| Formula | System | Method | Remark | Energy relative to the main interface site (in place of Al, in the interior of Al) [eV] |
|---|---|---|---|---|
| Al/Si junction, Al(001) on Si(001), with substitutional Sb on the Si site at the interface | 1.69×10¹⁴ atoms/cm² | r2SCAN | the contact is strongly strained; a lone dopant may differ; an idealized interface; this method failed its lab check | 1.62 |